Q: What does r2SCAN give for SrMg(SO4)2 [R-3]?
A: The average frequency weighted by the Sr partial VDOS is 100 cm⁻¹, the average frequency weighted by the Mg partial VDOS is 306 cm⁻¹, the average frequency weighted by the S partial VDOS is 697 cm⁻¹ and the average frequency weighted by the O partial VDOS is 520 cm⁻¹.

Q: What does r2SCAN give for HfV2O7 [Pa-3]?
A: The average frequency weighted by the Hf partial VDOS is 145 cm⁻¹, the average frequency weighted by the V partial VDOS is 437 cm⁻¹ and the average frequency weighted by the O partial VDOS is 411 cm⁻¹.

Task: estimate the r2SCAN result for BaPd(SO4)2 [No. 12].
Answer: average frequency weighted by the Ba partial VDOS 88 cm⁻¹, average frequency weighted by the Pd partial VDOS 186 cm⁻¹, average frequency weighted by the S partial VDOS 670 cm⁻¹ and average frequency weighted by the O partial VDOS 507 cm⁻¹

Q: What does r2SCAN+rVV10 give for BaSrZnP2 [No. 36]?
A: The average frequency weighted by the Ba partial VDOS is 85 cm⁻¹, the average frequency weighted by the Sr partial VDOS is 130 cm⁻¹, the average frequency weighted by the Zn partial VDOS is 121 cm⁻¹ and the average frequency weighted by the P partial VDOS is 227 cm⁻¹.